## amorphous InGaZnO₄ with 6.9 OH/nm², gain peak (mostly the O-H stretch of OH bonded to Ga and W) in the infrared difference spectrum (after less before, reacting groups only, field normal to the surface, 20 cm-1 line width) of the step O-WF5* + H2O → O-WF4(OH)* + HF (earlier: WF6 binds at O-H and loses F as HF), slab model with a cell area of 1.2 nm²
r2SCAN+rVV10 results
remark: such values missed their lab check in r2SCAN+rVV10; one small patch, and a learned potential made the glass; the product may have lower forms
band position (harmonic approximation): 3797 1/cm

## ZB gallium arsenide, vacancy–Si defect pair (V_Ga–Si_Ga), charge 0, Cs symmetry, local vibrational mode: the highest of 3
DFT (r2SCAN) results
remark: the ground state's spin is unsure
harmonic wavenumber ν̃: 375 1/cm
harmonic frequency calculated in the 64-atom host supercell with one k-point: 373 1/cm
harmonic LVM frequency ω with ³⁰Si instead of ²⁸Si as the defect Si atom: 365 1/cm

## rhombohedral perovskite lanthanum aluminate, N–Hf defect pair (N_O–Hf_Al), charge +2, C1 symmetry, further mode above the host's phonon bands: the 3rd highest of 3, largest on an O with 2 Al and 3 La as neighbours
DFT (r2SCAN) results
harmonic wavenumber ν̃: 798 1/cm

## zinc-blende InP in F-43m, O on P's site next to O on P's site, charge 0, C2v symmetry, local vibrational mode: the 2nd highest of 5, shared by the defect's O and O
PBEsol at r2SCAN's lattice results
harmonic frequency calculated in the 64-atom host supercell with one k-point: 365 1/cm

## bixbyite In2O3 in Ia-3, N on O's site next to Si on In's site, charge +4, C1 symmetry, local vibrational mode: the 2nd highest of 6 found about its light atoms, mainly a stretch of O-Si
PBEsol at r2SCAN's lattice results
remark: its lab check passed, but had no case like this; the defect has a further local mode, which wasn't calculated
harmonic wavenumber ν̃: 954 1/cm

## β-Si₃N₄(0001) functionalized with NH₂ at 6.0/nm² and NH at 6.0/nm², band of the rock of CH3 bonded to C (the higher in wavenumber of 2 such; 2 modes per cell) at the reacting site after the step Ru(dmbd)(CO)3 → Ru(dmbd)(CO)2* + CO (dmbd = 2,3-dimethylbutadiene), slab model with a cell area of 1.5 nm²
rev-vdW-DF2 results
remark: such values missed their lab check in r2SCAN+rVV10; the product may have lower forms
harmonic vibrational frequency (intensity-weighted average): 1018 1/cm

## cubic gallium phosphide, O–N defect pair (O_P–N_P), charge 0, Cs symmetry, local vibrational mode: the highest of 5
RPBE at r2SCAN's lattice results
harmonic frequency calculated in the 64-atom host supercell with one k-point: 487 1/cm

## m-hafnium oxide, H–W defect pair (Hᵢ–W_Hf), charge 0, C1 symmetry, local vibrational mode: the 3rd highest of 3, a bend or wag of H across its bond to W
DFT (r2SCAN) results
harmonic wavenumber ν̃: 1066 1/cm

## clean Mo(110) surface, band of the rock of CH3 bonded to C (mixed with the skeletal bend at CH bonded to two C and N; the 7th highest in wavenumber of 8 such; one mode per cell) at the reacting site after the step SiH3(NiPr2) → SiH3* + NiPr2*, slab model with a cell area of 1.1 nm²
r2SCAN+rVV10 results
remark: such values missed their lab check in r2SCAN+rVV10; the product may have lower forms
band position (harmonic approximation): 416 1/cm
harmonic wavenumber after deuteration (H → D): 356 1/cm

## hexagonal gallium nitride, Ga-site Na (Na_Ga), charge 0, Cs but nearly C3v symmetry, local vibrational mode: the 4th highest of 4, mostly of atoms other than the defect's Na, in a phonon gap
DFT (r2SCAN) results
remark: its lab check passed, but had no case like this; a nearby empty level may soften the modes too much
harmonic wavenumber ν̃: 464 1/cm

## 4H-silicon carbide in P6₃mc, No. 186, P–Cl defect pair (P_C–Cl_C), 4H polytype, charge 0, Cs symmetry, local vibrational mode: the 2nd highest of 3, in a phonon gap
PBEsol at r2SCAN's lattice results
remark: its lab check passed, but had no case like this
harmonic wavenumber ν̃: 647 1/cm

## (101) surface of α-cristobalite SiO₂ with 4.9 Q³ silanols/nm², band of the Si-O stretch of OH bonded to Mg and Si (one mode per cell) at the reacting site after the step O-SiMe3* + MgCp2 → O-Mg(C5H5)* + Si(C5H5)Me3 (earlier: SiMe3(NMe2) binds at O-H and loses NMe2 as HNMe2), slab model with a cell area of 1.6 nm²
r2SCAN+rVV10 results
remark: such values missed their lab check in r2SCAN+rVV10; the product may have lower forms
band position (harmonic approximation): 855 1/cm
harmonic wavenumber after deuteration (H → D): 863 1/cm

## Ru(0001) with 0.25 ML of O in hcp hollows, (2×2), band of the bend of CH bonded to two C and two Ru (one mode per cell) at the reacting site after the step RuCp2 → C10H9Ru* + H* (RuCp2 dissociates at a C-H bond of a ring), slab model with a cell area of 1.0 nm²
rev-vdW-DF2 results
remark: such values missed their lab check in r2SCAN+rVV10; the product may have lower forms
band position (harmonic approximation): 718 1/cm

## hydroxylated m-ZrO₂(001) with 7.5 bridging OH/nm², band of the bend of OH bonded to two Zr (the 4th highest in wavenumber of 4 such; one mode per cell) at the reacting site after the step O-H* + MoO2Cl2 → O-MoO2Cl* + HCl, slab model with a cell area of 1.1 nm²
DFT-PBEsol results
remark: such values missed their lab check in r2SCAN+rVV10; the product may have lower forms; less sure, as it couples to atoms that were held
band position (harmonic approximation): 675 1/cm

## hexagonal lanthanum oxide in P3̄m1, No. 164, N–Al defect pair (N_O–Al_La), charge -1, at a 4-fold site of O, C1 but nearly Cs symmetry, local vibrational mode: the 3rd highest of 4
HSE06 at r2SCAN's lattice results
remark: its lab check passed, but had no case like this
harmonic wavenumber ν̃: 624 1/cm

## CuAu-I ordered In₀.₅Ga₀.₅As, vacancy–Be defect pair (V_As–Be_Ga), In and Ga in alternate (001) planes (the real alloy is mostly random), charge +2, Cs symmetry, local vibrational mode: the 3rd highest of 3
DFT (r2SCAN) results
harmonic wavenumber ν̃: 304 1/cm
harmonic frequency calculated in the 64-atom host supercell with one k-point: 309 1/cm

## clean Ir(111) surface, band of the bend of CH bonded to two C and Ru (mixed with the bend of CH bonded to two C and Ir; the 2nd highest in wavenumber of 6 such; one mode per cell) at the reacting site after the step RuCp2 → Ru(C5H5)* + C5H5*, slab model with a cell area of 1.0 nm²
DFT-PBEsol results
remark: such values missed their lab check in r2SCAN+rVV10; the product may have lower forms
band position (harmonic approximation): 1227 1/cm

## H-saturated Si(100)-2×1 (two H per dimer, one on each Si), band of the bend of SiH bonded to three Si (10 modes per cell) at the reacting site before the step Si-H* + Hf(MeCp)2Me(OMe) → Si-Hf(MeCp)2(OMe)* + CH4, slab model with a cell area of 1.2 nm²
DFT-PBEsol results
harmonic vibrational frequency (intensity-weighted average): 582 1/cm

## MgO in Fm-3m, B on Mg's site next to Ti on Mg's site, charge -1, Cs symmetry, local vibrational mode: the only one, mainly a stretch of O-B
RPBE at r2SCAN's lattice results
remark: its lab check passed, but had no case like this
harmonic wavenumber ν̃: 1000 1/cm

## clean W(110) surface, band of the skeletal bend at W bonded to S and 10 W (mixed with the skeletal bend at S bonded to C and three W; W-S stretch of S bonded to C and three W; one mode per cell) at the reacting site after the step EtSH → SEt* + H* (EtSH dissociates at a bond to H), slab model with a cell area of 1.1 nm²
r2SCAN+rVV10 results
remark: such values missed their lab check in r2SCAN+rVV10; the product may have lower forms
band position (harmonic approximation): 390 1/cm
harmonic wavenumber after deuteration (H → D): 365 1/cm

## zincblende Si₀.₅Ge₀.₅ in F4̄3m, No. 216, vacancy–B defect pair (V_Si–B_Ge), an ordered alloy, charge +1, C3v symmetry, local vibrational mode: the 2nd highest of 4, mostly of atoms other than the defect's B, degenerate, in a phonon gap
PBEsol at r2SCAN's lattice results
remark: its lab check passed, but had no case like this
harmonic frequency calculated in the 64-atom host supercell with one k-point: 322 1/cm

## zincblende aluminum arsenide in F4̄3m, No. 216, As-site O (O_As), charge -1, Cs symmetry, local vibrational mode: the highest of 8
RPBE at r2SCAN's lattice results
harmonic frequency calculated in the 64-atom host supercell with one k-point: 579 1/cm

## 2H-tungsten disulfide in P6₃/mmc, No. 194, H–vacancy defect pair (Hᵢ–V_W), 2H polytype, at the measured lattice, charge 0, Cs symmetry, local vibrational mode: the highest of 3, mainly a stretch of S-H
DFT (r2SCAN) results
harmonic wavenumber ν̃: 2574 1/cm
harmonic frequency with the defect's H replaced by D: 1847 1/cm
harmonic LVM frequency with S-34 replacing one S-32 atom located 1.35 Å from the defect's H atom: 2572 1/cm

## wurtzite beryllium oxide in P6₃mc, No. 186, B–B defect pair (B_Be–B_Be), charge -1, C1 symmetry, local vibrational mode: the only one, shared by the defect's B and B
RPBE at r2SCAN's lattice results
remark: its lab check passed, but had no case like this
harmonic wavenumber ν̃: 1208 1/cm